Simulation summary

Compound, Space group, System, Method, Result
Sr2AuZn3, Fmmm, "neutral Au-site vacancy, 36-atom host supercell", HISS, density of states within about 0.4 eV of the Fermi level 0.508 states/eV per atom
TiSn4S10, P-3m1, -, rVV10, theoretical widest gap near the Fermi level 0.442 eV; theoretical gap between filled and empty levels 0.442 eV